Computed values

Within DFT (PBEsol), Be4CdS4Se (I-4m2, tetragonal) is found to have a static permittivity of 8.4. F6HfMg (C2/m, monoclinic) (constrained to the MgTiF6 lattice) was studied in DFT (r2SCAN), where its static permittivity equals 5.7. Within r²SCAN+D4, AuClS2 (C222_1, orthorhombic) (remark: doubtful) is found to have a static permittivity of 9.5. Within DFT (PBEsol), Ac3LuO6 (Cm, monoclinic) is found to have a static permittivity of 22.4.